Crystal  Method  Effective metal work function [eV]
MoC on 1.8 nm HfO2 and 0.4 nm SiO2, cap plane with 2 Al, oxygen plane with 2 N  PBEsol interface lineup with HSE06 oxide band edges  4.60
TiC/1.2 nm HfO2/0.4 nm SiO2 gate stack with 3 C in the O layer and 4 Ta in the contact atomic layer  PBEsol interface lineup with HSE06 oxide band edges  4.43
NbN/HfO2 (1.4 nm)/SiO2 (0.8 nm) with 1 C and 2 N in the oxygen plane, 3 Hf and 1 Y in the contact plane and 4 C in the second plane  PBEsol interface lineup with HSE06 oxide band edges  4.09
TiN on 2.76 nm HfO2 and 0.4 nm SiO2, oxygen plane with 2 N, contact plane with 4 Ir  PBEsol interface line-up with HSE06 oxide band edges  4.71
ZrN/HfO2 (2.3 nm)/SiO2 (0.7 nm) stack with 2 Al and 1 Zr in the cap plane, 3 vacancies in the oxygen plane, 4 vacancies in the contact plane and 2 O in the second plane  PBEsol interface lineup with HSE06 oxide band edges  4.71